Simulation summary

Crystal & Space group & Case & Functional & Result \\
\hline
Ta$_7$Cr & Cmmm & - & r2SCAN+rVV10 & density of states within about 0.2 eV of the Fermi level 1.218 states/eV per atom \\
Sn2Si3C4Ge & P3m1 & -0.5% uniaxial strain along [11-20] & OFR2 & density of states within about 0.2 eV of the Fermi level 0.099 states/eV per atom \\
NiSbO$_2$ & C222$_1$ & +3% uniaxial strain along [100], other dimensions held & r²SCAN & density of states within about 0.2 eV of the Fermi level 0.111 states/eV per atom; spin polarisation near the Fermi level -65.94 %; largest spin moment on one atom 1.064 μB; energy relative to the unstrained cell 4.714 meV/atom; uniaxial stress, positive in tension 3.567 GPa \\
Co$_2$ZnSn & Fm$\bar{3}$m & +2.4% biaxial strain in the (110) plane & r²SCAN & density of states within about 0.2 eV of the Fermi level 0.553 states/eV per atom; mean Fermi velocity 5.326 10⁵ m/s; spin polarisation near the Fermi level -12.99 %; largest spin moment on one atom 0.815 μB; energy relative to the unstrained cell 12.83 meV/atom; mean in-plane stress, positive in tension 6.008 GPa \\
L10 MnNi & - & - & r²SCAN & density of states within about 0.2 eV of the Fermi level 0.521 states/eV per atom; mean Fermi velocity 4.465 10⁵ m/s; spin polarisation near the Fermi level -39.52 %; largest spin moment on one atom 3.862 μB \\
Ba$_2$Pt$_3$Ga & Pmm2 & - & HSE06 & density of states within about 0.2 eV of the Fermi level 0.371 states/eV per atom; shear modulus (Hill average) 23.88 GPa; Young's modulus (Hill average) 64.00 GPa; Poisson's ratio (Hill average) 0.340; longitudinal speed of sound in a polycrystal 3.168 km/s; transverse speed of sound in a polycrystal 1.560 km/s \\
V$_3$Mo$_3$Ge$_2$Si & P$\bar{6}$2m & on the lattice of Ti3Mo3Ge2Si & r2SCAN+SOC & density of states within about 0.2 eV of the Fermi level 0.508 states/eV per atom \\
ScTiRe$_4$ & F$\bar{4}$3m & - & LDA (VWN) & density of states within about 0.2 eV of the Fermi level 1.020 states/eV per atom \\
VNiGa$_2$ & P4/mmm & - & HSE06 & density of states within about 0.2 eV of the Fermi level 0.337 states/eV per atom; mean Fermi velocity 5.327 10⁵ m/s; shear modulus (Hill average) 74.51 GPa; Young's modulus (Hill average) 195.0 GPa; elastic constant C11 286.1 GPa; elastic constant C12 79.80 GPa \\
AuCu2Al & Pmmm & - & r2SCAN+rVV10 & density of states within about 0.2 eV of the Fermi level 0.299 states/eV per atom; mean Fermi velocity 9.735 10⁵ m/s \\
TaNb$_2$ & Cmcm & - & HISS & density of states within about 0.2 eV of the Fermi level 1.108 states/eV per atom \\
NiCu & Amm2 & - & r²SCAN & density of states within about 0.2 eV of the Fermi level 0.939 states/eV per atom; spin polarisation near the Fermi level -61.69 %; largest spin moment on one atom 0.522 μB; Drude plasma energy (mean over directions) 4.871 eV; resistivity times mean free path, ρλ (mean over directions) 9.656 10⁻¹⁶ Ω m² \\
VZn$_3$ & Pm$\bar{3}$m & - & PBEsol & density of states within about 0.2 eV of the Fermi level 0.471 states/eV per atom; mean Fermi velocity 3.751 10⁵ m/s; shear modulus (Hill average) 76.35 GPa; Young's modulus (Hill average) 193.4 GPa; elastic constant C11 205.4 GPa; elastic constant C12 104.3 GPa \\
Ta$_3$CrMo$_2$ & P4/mmm & on the lattice of Ta3WMo2 & r²SCAN & density of states within about 0.2 eV of the Fermi level 0.899 states/eV per atom \\
PbP & P$\bar{3}$m1 & - & TASK & density of states within about 0.2 eV of the Fermi level 0.516 states/eV per atom; mean Fermi velocity 7.898 10⁵ m/s \\
SnSi$_2$ & Imma & at 1 GPa & mBEEF & density of states within about 0.2 eV of the Fermi level 0.065 states/eV per atom \\
CaAgZnSi$_2$ & I$\bar{4}$m2 & +1.5% biaxial strain in the (001) plane & PBEsol & density of states within about 0.2 eV of the Fermi level 0.216 states/eV per atom; energy relative to the unstrained cell 3.562 meV/atom; mean in-plane stress, positive in tension 2.119 GPa \\
ordered PtS$_{0.5}$Se$_{1.5}$ & Cm & at 6 GPa & r2SCAN+D3(BJ) & density of states within about 0.2 eV of the Fermi level 0.175 states/eV per atom \\
alpha′-Ag3In & Pm-3m & - & rMGGAC & density of states within about 0.2 eV of the Fermi level 0.288 states/eV per atom; mean Fermi velocity 12.65 10⁵ m/s \\
PdCu$_2$In & P4/mmm & - & MS2 & density of states within about 0.2 eV of the Fermi level 0.389 states/eV per atom; mean Fermi velocity 7.227 10⁵ m/s \\
CuHfSn & P6$_3$mc & on the lattice of CuTiSn & SCAN & density of states within about 0.2 eV of the Fermi level 0.279 states/eV per atom \\
Ta$_3$As & Pm$\bar{3}$n & - & BEEF-vdW & density of states within about 0.2 eV of the Fermi level 0.473 states/eV per atom; shear modulus (Hill average) 87.99 GPa; Young's modulus (Hill average) 228.7 GPa; elastic constant C11 348.6 GPa; elastic constant C12 111.2 GPa; elastic constant C44 71.89 GPa \\
SrCuAsF & P4/nmm & +2.25% shear strain between [100] and [001] & r²SCAN & density of states within about 0.2 eV of the Fermi level 0.357 states/eV per atom; energy relative to the unstrained cell 1.211 meV/atom; shear stress 0.949 GPa \\
HfTi2N2 & Immm & - & HISS & density of states within about 0.2 eV of the Fermi level 0.260 states/eV per atom \\
TiNiCuAl & F-43m & at 8 GPa & optB88-vdW & density of states within about 0.2 eV of the Fermi level 0.500 states/eV per atom; mean Fermi velocity 3.182 10⁵ m/s \\
CaAuAl$_6$ & P4/mmm & - & r²SCAN & density of states within about 0.2 eV of the Fermi level 0.163 states/eV per atom \\
Ag$_5$Al & P4/mmm & +1.5% uniaxial strain along [100] & PBEsol & density of states within about 0.2 eV of the Fermi level 0.286 states/eV per atom; energy relative to the unstrained cell 0.900 meV/atom; uniaxial stress, positive in tension 0.460 GPa \\
A15 Cr$_3$Ge & - & -3% biaxial strain in the (111) plane & v2-sregTM & density of states within about 0.2 eV of the Fermi level 0.740 states/eV per atom \\
HfIn$_2$Al & I$\bar{4}$m2 & - & OFR2 & density of states within about 0.2 eV of the Fermi level 0.327 states/eV per atom; mean Fermi velocity 6.800 10⁵ m/s \\
TaWAl & Fmm2 & - & PBEsol & density of states within about 0.2 eV of the Fermi level 0.453 states/eV per atom; shear modulus (Hill average) 100.3 GPa; Young's modulus (Hill average) 258.2 GPa; Poisson's ratio (Hill average) 0.287; longitudinal speed of sound in a polycrystal 5.009 km/s; transverse speed of sound in a polycrystal 2.739 km/s \\
MgAu$_2$Al & P6$_3$/mmc & - & SOGGA & density of states within about 0.2 eV of the Fermi level 0.211 states/eV per atom \\
MoPt & P$\bar{6}$m2 & - & r2SCAN+SOC & density of states within about 0.2 eV of the Fermi level 0.737 states/eV per atom; mean Fermi velocity 5.711 10⁵ m/s \\